Compound	System	Method	Remark	Cl 2p3/2 binding energy shift relative to Cl bonded to Si in gas-phase SiH3Cl [eV]	Initial-state contribution to the Cl 2p3/2 core-level shift relative to Cl bonded to Si in gas-phase SiH3Cl [eV]	Final-state contribution to the Cl 2p3/2 core-level shift relative to Cl bonded to Si in gas-phase SiH3Cl [eV]
hydroxylated monoclinic HfO2(-111), with 2.3 terminal OH and 2.3 bridging OH per nm²	Cl atom (bonded to Hf of the surface) of intact adsorbed SiH3Cl, coverage 0.76 per nm²	r²SCAN ΔSCF on r²SCAN+rVV10 geometries	not checked against measurements; partly dissociated, with a bond stretched by over 18%; at best metastable, as a reacted form is lower	-2.87	-1.01	-1.86